DFT results

PW91 run on CuInAl, (110) film, about 9 Å thick (remark: doubtful) finished: D(E) averaged from about 0.2 eV below to about 0.2 eV above E_F = 0.503 states/eV per atom
r2SCAN run on PdAl2 in Fm-3m finished: D(E) averaged from about 0.2 eV below to about 0.2 eV above E_F = 0.368 states/eV per atom, Fermi velocity averaged over the Fermi surface = 11.06 10⁵ m/s
LDA run on Ni2V, (001) film, about 8 Å thick finished: D(E) averaged from about 0.2 eV below to about 0.2 eV above E_F = 1.410 states/eV per atom
r2SCAN run on Al3CoRu2 in Cmmm, (100)-oriented surface, 6.2 Å film finished: D(E) averaged from about 0.2 eV below to about 0.2 eV above E_F = 0.773 states/eV per atom
r2SCAN run on CoPtFeMn in P4mm, (110)-oriented surface, 6.1 Å film finished: D(E) averaged from about 0.2 eV below to about 0.2 eV above E_F = 0.538 states/eV per atom, DOS spin polarization near E_F = -50.71 %, max. atomic spin moment m_s = 4.082 μ_B
PBE run on alpha-zirconium monosilicide, (100)-oriented surface, 14.0 Å film finished: D(E) averaged from about 0.2 eV below to about 0.2 eV above E_F = 0.543 states/eV per atom
PBE run on InZnNiSb in P3m1, (11-20)-oriented surface, 8.5 Å film finished: D(E) averaged from about 0.2 eV below to about 0.2 eV above E_F = 0.627 states/eV per atom
PBEsol run on Cr2NCl in P3m1 (remark: doubtful) finished: D(E) averaged from about 0.2 eV below to about 0.2 eV above E_F = 1.057 states/eV per atom, Fermi velocity averaged over the Fermi surface = 1.448 10⁵ m/s
LDA (VWN) run on Ti4ZrN5 in I4/m, (001)-oriented surface, 8.7 Å film finished: D(E) averaged from about 0.2 eV below to about 0.2 eV above E_F = 0.471 states/eV per atom
optB88-vdW run on Zr2NbCN2 in Imm2, (010) surface, 4.5 Å film finished: D(E) averaged from about 0.2 eV below to about 0.2 eV above E_F = 0.435 states/eV per atom
PBE run on TiHfN in Pmn21, (100)-oriented surface, 7.8 Å film finished: D(E) averaged from about 0.2 eV below to about 0.2 eV above E_F = 0.830 states/eV per atom
AM05 run on ZrTiSi2 in Pmn21 finished: D(E) averaged from about 0.2 eV below to about 0.2 eV above E_F = 0.295 states/eV per atom
PBEsol run on NiCo in R-3m, (11-20)-oriented surface, 4.9 Å film finished: D(E) averaged from about 0.2 eV below to about 0.2 eV above E_F = 1.361 states/eV per atom, max. atomic spin moment m_s = 1.897 μ_B
PBE run on fcc elemental ruthenium, (001)-oriented surface, 5.6 Å film finished: D(E) averaged from about 0.2 eV below to about 0.2 eV above E_F = 1.808 states/eV per atom
LDA run on iridium finished: D(E) averaged from about 0.2 eV below to about 0.2 eV above E_F = 0.891 states/eV per atom, Fermi velocity averaged over the Fermi surface = 8.138 10⁵ m/s
PBE run on Al3Cu in Pm-3m, (111)-oriented surface, 9.1 Å film (remark: doubtful) finished: D(E) averaged from about 0.2 eV below to about 0.2 eV above E_F = 0.393 states/eV per atom
PBE run on NiAs-type titanium monosulphide, (10-10)-oriented surface, 8.5 Å film finished: D(E) averaged from about 0.2 eV below to about 0.2 eV above E_F = 1.226 states/eV per atom
r2SCAN run on Al3CuNiIr in P4mm, (110)-oriented surface, 8.4 Å film finished: D(E) averaged from about 0.2 eV below to about 0.2 eV above E_F = 0.381 states/eV per atom
LDA run on Td-tungsten(IV) telluride, sheet, 2 layers finished: D(E) averaged from about 0.2 eV below to about 0.2 eV above E_F = 0.187 states/eV per atom
r²SCAN+rVV10 run on TaVH in Fdd2, (010) surface, 9.1 Å film finished: D(E) averaged from about 0.2 eV below to about 0.2 eV above E_F = 0.634 states/eV per atom
PBE run on Mn2B in I4/mcm (remark: doubtful) finished: D(E) averaged from about 0.2 eV below to about 0.2 eV above E_F = 0.872 states/eV per atom
LDA run on L12 AlZr3, (111)-oriented surface, 7.6 Å film finished: D(E) averaged from about 0.2 eV below to about 0.2 eV above E_F = 1.814 states/eV per atom
PBEsol run on Fe3Al in Fm-3m, (110) surface, 8.0 Å film finished: D(E) averaged from about 0.2 eV below to about 0.2 eV above E_F = 0.909 states/eV per atom, DOS spin polarization near E_F = -43.44 %, max. atomic spin moment m_s = 2.399 μ_B
PBEsol run on ScLi in P4/nmm finished: D(E) averaged from about 0.2 eV below to about 0.2 eV above E_F = 1.241 states/eV per atom
PBE run on NbTaC2 in P4/mmm finished: D(E) averaged from about 0.2 eV below to about 0.2 eV above E_F = 0.329 states/eV per atom, Fermi velocity averaged over the Fermi surface = 8.637 10⁵ m/s
LDA run on TiHfSi4 in Amm2, (010)-oriented surface, 3.6 Å film finished: D(E) averaged from about 0.2 eV below to about 0.2 eV above E_F = 0.941 states/eV per atom
PBEsol run on Ti3CN2 in P-3m1, (10-10)-oriented surface, 10.4 Å film (remark: doubtful: the average over energy may be far from the value at the Fermi level itself, and can even change the other way) finished: D(E) averaged from about 0.2 eV below to about 0.2 eV above E_F = 0.389 states/eV per atom
LDA run on B2 cobalt monoaluminide finished: D(E) averaged from about 0.2 eV below to about 0.2 eV above E_F = 0.435 states/eV per atom, Fermi velocity averaged over the Fermi surface = 3.257 10⁵ m/s
r2SCAN run on LuS, (001) film, about 11 Å thick, with Y for the outermost Lu finished: D(E) averaged from about 0.2 eV below to about 0.2 eV above E_F = 0.392 states/eV per atom
PBE run on C49-titanium disilicide, (001)-oriented surface, 12.5 Å film finished: D(E) averaged from about 0.2 eV below to about 0.2 eV above E_F = 0.292 states/eV per atom
r2SCAN run on TaNbTc2, (110) film, about 9 Å thick, with Hf for the outermost Ta (remark: doubtful) finished: D(E) averaged from about 0.2 eV below to about 0.2 eV above E_F = 0.780 states/eV per atom
PBE run on trigonal dititanium carbide in R-3m, (11-20)-oriented surface, 6.2 Å film finished: D(E) averaged from about 0.2 eV below to about 0.2 eV above E_F = 1.254 states/eV per atom